First-principles data

PBEsol on HSE06 geometries run on wurtzite GaN (space group P63mc), interstitial Co, charge +1, spin 1, about C3v symmetry, nucleus: Ga with 4 N at 1.86 to 2.06 Å and 1 Co at 2.26 Å, 2.26 Å from the atom with the most spin, mean of 3 alike finished: CQ(⁶⁹Ga) = -48.1 MHz, N↑ − N↓ in the atom's Voronoi cell = -0.005 electrons